First-principles data

* GaN(0001) with an a-Al₀.₆₄Ti₀.₃₆O₁.₆₈ overlayer: r2SCAN with dielectric-dependent hybrid r2SCAN band edges (remark: a learned potential made the glass; doubtful; this method failed its lab check) hole barrier 0.77 eV
* crystalline NiRu/a-ZrO₂: r2SCAN with HSE06 band edges (remark: a learned potential made the glass; doubtful) hole barrier 3.464 eV
* crystalline Mo₃NbC₄/a-HfO₂, with 2 O/nm² at the interface: r2SCAN with HSE06 band edges (remark: a learned potential made the glass; doubtful) hole barrier 3.815 eV
* crystalline NiW/a-HfO₂, with 2 O/nm² at the interface: r2SCAN with HSE06 band edges (remark: a learned potential made the glass; doubtful) hole barrier 3.722 eV
* GaN with an a-Sc₀.₅Si₀.₅O₁.₅N₀.₁₇ overlayer: r2SCAN with hybrid band edges (remark: a learned potential made the glass) hole barrier 0.619 eV
* BeTl on amorphous HfO2: r2SCAN with HSE06 band edges (remark: a learned potential made the glass; doubtful) hole barrier 4.43 eV
* largely disordered Al₃Zr/a-Al₂O₃, with 7 O/nm² at the interface: r2SCAN with HSE06 band edges (remark: a learned potential made the glass; doubtful) hole barrier 5.106 eV
* crystalline W3VC4 on amorphous Al2O3 with 2 O/nm² between them: r2SCAN with HSE06 band edges (remark: a learned potential made the glass; doubtful) hole barrier 3.284 eV
* crystalline IrTc/a-Al₂O₃, with 4.5 O/nm² at the interface: r2SCAN with HSE06 band edges (remark: a learned potential made the glass; doubtful) hole barrier 3.199 eV
* amorphous Sr0.7Ga0.3O1.15 on GaN: r2SCAN with hybrid band edges (remark: a learned potential made the glass) hole barrier 0.296 eV
* GaN with an a-Be₂Tm₂O₅ overlayer: r2SCAN with hybrid band edges (remark: a learned potential made the glass; 4f levels left out) hole barrier 1.208 eV
* largely disordered HfLu on amorphous HfO2: r2SCAN with HSE06 band edges (remark: a learned potential made the glass; doubtful) hole barrier 4.56 eV
* largely disordered PbZr/a-Al₂O₃: r2SCAN with HSE06 band edges (remark: a learned potential made the glass; doubtful) hole barrier 4.847 eV
* Fe₃Zr/a-ZrO₂: r2SCAN with HSE06 band edges (remark: a learned potential made the glass; doubtful) hole barrier 4.123 eV
* CoNi/a-SiO₂: r2SCAN with HSE06 band edges (remark: a learned potential made the glass; doubtful) hole barrier 4.981 eV
* Y₃Nb/a-SiO₂: r2SCAN with HSE06 band edges (remark: a learned potential made the glass; doubtful) hole barrier 5.96 eV
* largely disordered PdZr on amorphous Al2O3 with 4.5 O/nm² between them: r2SCAN with HSE06 band edges (remark: a learned potential made the glass; doubtful) hole barrier 4.544 eV
* 4H-SiC with an a-Ga₀.₈Zr₀.₂O₁.₆ overlayer: r2SCAN with hybrid band edges (remark: a learned potential made the glass) hole barrier 2.303 eV
* GaN with an a-Al₀.₇P₀.₃O₁.₃₁N₀.₃₃ overlayer: r2SCAN with hybrid band edges (remark: a learned potential made the glass) hole barrier 0.644 eV
* 4H-SiC with an a-B₀.₆Y₀.₄O₀.₉₁N₀.₃₉ overlayer: r2SCAN with hybrid band edges (remark: a learned potential made the glass) hole barrier 1.433 eV
* crystalline WZrN₂/a-Al₂O₃, with 7 O/nm² at the interface: r2SCAN with HSE06 band edges (remark: a learned potential made the glass; doubtful) hole barrier 3.166 eV
* amorphous Dy0.9Al0.1O0.91N0.39 on GaN: r2SCAN with hybrid band edges (remark: a learned potential made the glass; 4f levels left out) hole barrier -0.464 eV
* Sb₃Mo/a-ZrO₂: r2SCAN with HSE06 band edges (remark: a learned potential made the glass; doubtful) hole barrier 3.267 eV
* AlMo/a-Al₂O₃: r2SCAN with HSE06 band edges (remark: a learned potential made the glass; doubtful) hole barrier 4.657 eV
* Cu₃Al/a-HfO₂: r2SCAN with HSE06 band edges (remark: a learned potential made the glass; doubtful) hole barrier 4.014 eV
* crystalline Hf₃ZrN₄/a-ZrO₂, with 7 O/nm² at the interface: r2SCAN with HSE06 band edges (remark: a learned potential made the glass; doubtful) hole barrier 3.652 eV
* FeOs/a-SiO₂: r2SCAN with HSE06 band edges (remark: a learned potential made the glass; doubtful) hole barrier 4.644 eV
* amorphous Ge0.6Si0.4O2 on GaN: r2SCAN with hybrid band edges (remark: a learned potential made the glass) hole barrier 2.893 eV
* GaN with an a-HfSiO₄ overlayer: r2SCAN with hybrid band edges (remark: a learned potential made the glass) hole barrier 1.487 eV
* crystalline NiRu/a-ZrO₂, with 7 O/nm² at the interface: r2SCAN with HSE06 band edges (remark: a learned potential made the glass; doubtful) hole barrier 2.511 eV
* GaN with an a-B₀.₇Hf₀.₃ON₀.₄₃ overlayer: r2SCAN with hybrid band edges (remark: a learned potential made the glass) hole barrier 0.53 eV
* crystalline Ta₃HfN₄/a-HfSiO₄: r2SCAN with HSE06 band edges (remark: a learned potential made the glass; doubtful) hole barrier 4.156 eV